Within r²SCAN, a (111)-oriented surface of full-Heusler Ni2NbSn (treated as non-magnetic) is found to have a surface energy of 1.48 J/m2.
A (010)-oriented surface of Ni1 Pt2 Th3 (Cmcm, #63) (treated as non-magnetic) was studied in r²SCAN, where its work function equals 2.78 eV.
As measured, Bi2 O4 Sr1 (C2/m) has a density of 7.392 g/cm³ (from XRD lattice parameters). Within r2SCAN+U, Bi2 O4 Sr1 (C2/m, #12) is found to have a density of 7.11 g/cm³ and an energy above competing phases of -27 meV/atom.
Al4 Sb2 Te3 (Imm2, #44) was studied in r2SCAN+D4, where its formation energy equals -0.40 eV/atom.
Cs1 Se18 Sn9 (P-3m1, #164) was studied in r2SCAN+rVV10, where its bulk modulus equals 15 GPa.
Be2 Se1 Te1 (Pna21, #33) was studied in derived from a search for surface states (r2SCAN) (remark: may differ on a face or cut of like energy), where its share of the crystal's semilocal gap that the face keeps equals 92 %.
Within HSE, GdCuHg30Se8S24 (Cm) is found to have a calculated band gap of 0.42 eV.
Ca3 Ge4 (Immm, #71) was studied in r²SCAN, where its formation energy equals -0.61 eV/atom.